{"formula": "cobalt segregated at the Rh(111)∥TiN(001) coincidence interface", "case": "lowest-energy site, one solute atom per 1.00 nm², 16:11 surface unit cell match, twist angle 4.3°, TiN strain 2.4% and -0.8%", "xc": "DFT (r2SCAN)", "remark": "an idealized interface, with no sites tried inside the TiN", "r_min(Co–Rh) measured from the solute [Å]": 2.59, "net Bader charge of the Co solute [e]": 0.49, "Hirshfeld magnetic moment on the Co solute atom [μ_B]": 2.15, "Voronoi volume of the Co solute [Å³]": 13.3}